DFT results

Our DFT code (PBE) gives Pt(100)|ZnO|NiO|MgO at +2% strain a work function of 3.25 eV, an E_order of 53.9 meV, a film stress–thickness product of -3.14 N/m and a separation work of 2.58 J/m². VASP (PBE+U) gives NiO/MnO/Ag(100) under 2% tensile strain a work function of 4.19 eV, an E_order of 34.9 meV and a separation work of 0.448 J/m². Our DFT code (PBE) predicts that the MgO/NiO/ZnO/Ag(100) slab (ε = −0.3%) has a work function of 3.35 eV, an E_order of 204 meV and a separation work of 0.392 J/m². spin-polarised PBEsol predicts that Ir/Ni1/Co3/Cu1/Ag1 at −1.5% strain has a work function of 4.65 eV. VASP (PBE+U) predicts that Au(100)|NiO|NiO|NiO at +1% strain has a work function of 3.98 eV, an E_order of 57.6 meV and a separation work of 0.403 J/m². PBE+U predicts that Ag(100)|NiO|MgO at −0.3% strain has a work function of 3.02 eV, an E_order of 62.8 meV, a film stress–thickness product of -0.436 N/m and a separation work of 0.444 J/m². Our DFT code (PBE) predicts that Pd(100)|MgO|NiO|MgO at −0.6% strain has a work function of 3.42 eV, an E_order of 135 meV, a film stress–thickness product of -23.0 N/m and a separation work of 1.03 J/m². Our DFT code (r2SCAN) gives Ag(100)|NiO|NiO|NiO at +0.4% strain a work function of 3.82 eV, an E_order of 129 meV, a film stress–thickness product of 6.15 N/m and a separation work of 0.981 J/m². spin-polarised PBEsol gives Pt/Co2/Ir1/Au1 at −2.5% strain a work function of 5.45 eV and a capping-layer work of separation W_sep of 6.04 J/m².